DFT results

According to PET-MAD-S 1.6 (machine-learned potential), InGa2AlP4 (space group P3m1) has a volume of 21.6 Å³/atom.

At the DFT (PBEsol) level, Zr2VAl3 (space group R-3m) (-2.4% uniaxial strain along [0001]) shows a density of states within about 0.2 eV of the Fermi level of 1.012 states/eV per atom, a largest spin moment on one atom of 0.000 μB, an energy relative to the unstrained cell of 6.555 meV/atom and a uniaxial stress, positive in tension of -5.108 GPa.

According to DFT (PBEsol), Ni2Al (space group Cmc21) has a density of states within about 0.2 eV of the Fermi level of 0.752 states/eV per atom.

According to DFT-LDA, AgHS (space group Aem2) (+0.75% biaxial strain in the (100) plane) (remark: doubtful: it relaxed to a cell whose proportions differ from the given one's by over 8%) has a volume of 16.7 Å³/atom.

According to optB88-vdW, Mo7Ir (space group Pm-3) (on the lattice of Ta7Ir) (remark: doubtful) has a density of states within about 0.2 eV of the Fermi level of 0.879 states/eV per atom.

According to DFT (PBEsol), ScRhTe (space group F-43m) (+1.5% biaxial strain in the (001) plane) has a volume of 20.6 Å³/atom.

At the DFT (PBEsol) level, ordered W3Ge0.5Si0.5 (space group Pm-3) shows a density of states within about 0.2 eV of the Fermi level of 0.442 states/eV per atom, a shear modulus (Hill average) of 140.5 GPa, a Young's modulus (Hill average) of 362.8 GPa, an elastic constant C11 of 538.8 GPa, an elastic constant C12 of 165.4 GPa and an elastic constant C44 of 116.0 GPa.

At the r2SCAN meta-GGA level, RbK3Br4F4 (space group Amm2) shows a density of 3.362 g/cm³, a mean distance to the nearest neighbour of 2.501 Å, a lattice constant a of 5.512 Å, a lattice constant b of 5.513 Å, a lattice constant c of 19.45 Å and a mean distance from K to its 5 nearest neighbours of 2.733 Å.

According to r2SCAN meta-GGA, In3Al2P2Bi3 (space group R3m) (on the lattice of In3Al2P2Sb3) has a mean distance to the nearest neighbour of 2.613 Å and a mean distance from the Bi site to its 4 nearest neighbours of 2.737 Å.

According to DFT (PBEsol), ordered BeS0.2Te0.8 (space group Imm2) has a static dielectric constant of 8.7.

According to DFT (PBEsol), GaAl5SbAs5 (space group P3m1) (-1.5% biaxial strain in the (0001) plane) has a lowest optical phonon at the zone centre (negative if imaginary) of 36.18 cm⁻¹.

According to DFT (PBEsol), ordered In0.8Ga0.2P (space group I-4) (remark: doubtful) has a static dielectric constant of 14.1.

According to r²SCANh, ZnAl2ZrN4 (space group Pm) has a calculated smallest direct gap of 3.688 eV.

At the r2SCAN meta-GGA level, Na2TiO3 (space group Imm2) shows a calculated smallest direct gap of 4.012 eV.

At the DFT (PBEsol) level, Si3CO8 (space group C2) shows an electron effective mass of 0.60 m_e.

At the evGW0@r²SCAN level, KCdPO4 (space group I-4) shows a calculated band gap of 6.38 eV.

At the HSE06 hybrid DFT level, Ag2CdGeS4 (space group I-4) (+0.75% biaxial strain in the (001) plane) (remark: without LO-TO splitting) shows a highest zone-center phonon of 376 cm-1.

According to r²SCAN+rVV10, CrAlS3 (space group Cmc21) has a lowest optical phonon at the zone centre (negative if imaginary) of 83.41 cm⁻¹.

According to r2SCAN meta-GGA, ordered Cd0.4Zn0.6S (space group Imm2) has a calculated band gap of 2.05 eV.

At the HSE06 hybrid DFT level, Mg3Rh2Cu (space group P4/mmm) shows a volume of 15.0 Å³/atom.

According to r2SCAN meta-GGA, TiRh5 (space group Cmmm) (+2% uniaxial strain along [001], other dimensions held) has a calculated band gap of 0.00 eV.

At the DFT (PBEsol) level, InAl3PAs3 (space group Pmm2) (-3% uniaxial strain along [010], other dimensions held) shows an energy relative to the unstrained cell of 8.857 meV/atom and a uniaxial stress, positive in tension of -4.128 GPa.

According to DFT (PBEsol), W2CuAl5 (space group P4/mmm) (remark: doubtful) has a resistivity from phonons at 300 K (in the basal plane) of 33.94 μΩ cm, a resistivity from phonons at 300 K (along c) of 16.21 μΩ cm, an electron-phonon coupling constant λ of 0.126 and an electrons' mean free path at 300 K of 27.05 nm.

At the DFT (PBEsol) level, RuPt3 (space group P4/mmm) shows a volume of 14.6 Å³/atom.